Computed values

formula & symmetry & system & functional & remark & result \\
\hline
BaAu & Pnma & +1.5% uniaxial strain along [010] & SCAN & - & density of states within about 0.2 eV of the Fermi energy 0.632 states/eV per atom \\
Pd$_2$PtC$_2$ & C2 & -3% equibiaxial strain in (010) & MS-B86bl & - & density of states within about 0.2 eV of the Fermi energy 0.405 states/eV per atom \\
MoPd$_4$Ag & Pmmm & -1.2% equibiaxial strain in (010) & PBEsol & - & density of states within about 0.2 eV of the Fermi energy 0.601 states/eV per atom; strain energy 3.462 meV/atom; mean in-plane stress σ$_∥$ (positive = tensile) -3.179 GPa \\
niobium(II) sulfide & I4$_1$md & - & GFN1-xTB (tight binding) & doubtful: it relaxed to a cell whose proportions differ from the given one's by over 8% & density of states within about 0.2 eV of the Fermi energy 1.937 states/eV per atom; Fermi-surface average of v$_F$ 1.297 10⁵ m/s \\
Ba$_2$RhPdSn$_4$ & Amm2 & - & vdW-DF-C09 & doubtful: the k-mesh, or the interpolation on it, may be too coarse & density of states within about 0.2 eV of the Fermi energy 0.458 states/eV per atom \\
Pd$_2$Fe$_3$Co$_2$ & Cm & fixed Mn$_2$Fe$_3$Co$_2$ cell & PBEsol & - & density of states within about 0.2 eV of the Fermi energy 1.131 states/eV per atom; spin polarization around the Fermi energy -22.87 %; max. atomic spin moment m$_s$ 2.486 Bohr magnetons \\
YCo & Cmcm & -3% uniaxial strain along [100] & r²SCAN & - & density of states within about 0.2 eV of the Fermi energy 0.900 states/eV per atom; Fermi-surface average of v$_F$ 1.862 10⁵ m/s; strain energy 2.784 meV/atom; uniaxial stress (+ tensile, − compressive) -1.682 GPa \\
nickel diselenide & C2/m & +1.2% equibiaxial strain in (001) & r²SCAN & - & density of states within about 0.2 eV of the Fermi energy 0.533 states/eV per atom; strain energy 2.519 meV/atom; mean in-plane stress σ$_∥$ (positive = tensile) 1.823 GPa \\
Ba$_2$SnAs$_2$ & Immm & - & PBEsol & - & density of states within about 0.2 eV of the Fermi energy 0.328 states/eV per atom \\
V$_2$Ru$_3$Ir$_3$ & R$\bar{3}$m & shear strain of +5.4% between the [0001] and [11$\bar{2}$0] directions & r²SCAN & - & density of states within about 0.2 eV of the Fermi energy 0.752 states/eV per atom; strain energy 19.77 meV/atom; tangential stress 8.698 GPa \\
InGaCuO$_4$ & R3m & - & r²SCAN+D3(BJ) & - & density of states within about 0.2 eV of the Fermi energy 0.144 states/eV per atom; spin polarization around the Fermi energy -94.14 %; max. atomic spin moment m$_s$ 0.694 Bohr magnetons \\
YbAu$_2$ & P6/mmm & - & LDA & - & density of states within about 0.2 eV of the Fermi energy 1.630 states/eV per atom; Fermi-surface average of v$_F$ 1.733 10⁵ m/s \\